First-principles data

Q: What does ωB97M-V/SMD//B3LYP-D4 with no outer waters give for [Y(C4H4O6)(H2O)5]⁺ dissolved in water (dodecahedral, singlet, ligand bound by 1 alcohol OH and 2 carboxyl O, protonated at alcohol O and coordinated alcohol O; ligand, in any protonation state: L-tartrate)?
A: The min. WBI, Y–O(ligand carboxyl) is 0.40, the largest Wiberg bond index between Y and a carboxyl O of the ligand is 0.42, the Wiberg bond order from Y to the ligand's alcohol OH is 0.27, the smallest Y–O(water) Wiberg bond index (WBI) is 0.29 and the WBI_max(Y–OH₂) is 0.32.

Task: estimate the TASK result for missing O atom near the interface of amorphous HfO2 with amorphous Al2O3 (within a-HfO2, 3.0 Å beyond interface 2, first shell of 2 Hf) (remark: one site in one model; a lower structure may be missing; the same calculation in HSE06 missed its lab check).
Answer: effective U for charge state +1 0.43 eV

Task: estimate the r2SCAN+rVV10 result for the reaction O-SiH(NMe2)2* + O3 → O-SiH(NMe2)(NMeCH2-OOOH)* (oxidant's insertion; following O-H* + SiH(NMe2)3 → O-SiH(NMe2)2* + HNMe2; the grafted Si is bonded to one O of the surface) on α-cristobalite SiO2(101) with 4.9 single silanols per nm² (1.63 nm² cell) (remark: the saddle covers only a later part of the step; the saddle may be that of another motion).
Answer: zero-point contribution to the forward activation energy, from the start of the path 0.01 eV and zero-point energy correction to the transition-state energy relative to the separated reactants 0.07 eV

Task: estimate the r²SCAN result for an O atom (bonded to 3 In at 2.04 to 2.19 Å) in amorphous indium gallium zinc oxide with an atomic ratio of In:Ga:Zn = 3:1:2 (pristine, quenched model 7) (remark: such values missed their lab check; a learned potential made the glass).
Answer: ¹⁷O quadrupole coupling C_Q (eQV_zz/h) 2.53 MHz and asymmetry parameter of the nuclear quadrupole interaction 0.56

Q: What does harmonic transition-state theory on optB88-vdW//rev-vdW-DF2 give for scission of CH3CCHCH* into CH2CCHCH* and H* on the (011) face of PtSi terminated by Si (axes b < a < c) (remark: the same calculation in rev-vdW-DF2 missed its lab check on barriers)?
A: The log10 k_fwd (s⁻¹) at 200 °C is 2.2, the log10 k_fwd (s⁻¹) at 300 °C is 4.0, the log10 k_fwd (s⁻¹) at 400 °C is 5.3 and the log10 of the reverse rate constant in s⁻¹ at 300 °C, per site at unit coverages is 1.5.

Q: What does harmonic transition-state theory on r2SCAN+rVV10//rev-vdW-DF2 give for the splitting of surface-bound CH2OH into surface-bound HCHO and one hydrogen adatom on the nickel/silicon-terminated (010) face of NiSi (b the shortest axis, c the longest) (remark: the same calculation in rev-vdW-DF2 missed its lab check on barriers)?
A: The log10 k_fwd (s⁻¹) at 200 °C is 10.6, the log10 k_fwd (s⁻¹) at 300 °C is 11.1, the log10 k_fwd (s⁻¹) at 400 °C is 11.4 and the log10 of the reverse rate constant in s⁻¹ at 300 °C, per site at unit coverages is 1.5.

Task: estimate the scalar-relativistic CCSD(T) result for the isolated neutral Kr–Mo diatomic system (lowest state found, impact parameter b = 0, vs. Ecm) (remark: not checked against measurements; less sure, as one determinant describes the pair poorly).
Answer: r_min at 3 eV 2.112 Å

Task: estimate the ωB97M-V//ωB97X-D3(BJ) result for the gas-phase ion-pair formation e⁻ + ReO3(OMe) → ReO2(OMe)⁺ + O⁻ + e⁻ (remark: not checked against measurements).
Answer: thermochemical reaction threshold ΔE(0 K) 13.31 eV

Q: What does RPBE//r2SCAN+rVV10 give for a full inhibitor layer of butylphosphonic acid (bound by BuPO3H2 → PC4H10O3* + ½ H2) on clean TiN(100) (A = 1.78 nm², θ = 5.6 molecules nm⁻²) (remark: r2SCAN+rVV10 missed its lab check on layers' densities and losses; its electronic state is in doubt)?
A: The layer-averaged reaction energy per molecule is -1.03 eV and the reaction energy for refilling the vacancy left by the most weakly bound molecule is 0.52 eV.

Q: What does ωB97M-V//r2SCAN+rVV10 give for the reaction Hf* + 4 F* + 4 HCl(g) → Hf vacancy + HfCl4(g) + 4 HF(g) at a top Hf atom (originally bonded to 5 F and 1 O) on amorphous HfO2 with 6.7 F per nm² (1.19 nm² cell) (remark: r2SCAN+rVV10 missed its lab check on which materials etch; one patch of a glass that a learned potential made; the surface is metastable, as it has a lower form)?
A: The overall reaction energy per atom removed is 5.24 eV.

Task: estimate the HSE06 ΔSCF on r2SCAN+rVV10 geometries result for an F atom (bonded to C; one of 6 alike) of intact adsorbed hexafluoroacetylacetone (enol) on bare Si0.5Ge0.5(100) in the p(2×2) buckled-dimer reconstruction (surface coverage 0.82 nm⁻²) (remark: not checked against measurements; one random arrangement of the alloy).
Answer: ΔEB(F 1s) vs. Hhfac(g) (F bound to C, 1.34 Å from its heavy neighbor) -1.56 eV

Task: estimate the r²SCAN result for an O atom (bonded to 1 In and 3 Zn at 2.00 to 2.20 Å) in amorphous InGaZnO4 of low density (4.75 g/cm³) (defect-free, quenched sample 3) (remark: such values missed their lab check; a learned potential made the glass).
Answer: ¹⁷O quadrupole coupling C_Q (eQV_zz/h) 4.55 MHz and asymmetry parameter of the nuclear quadrupole interaction 0.65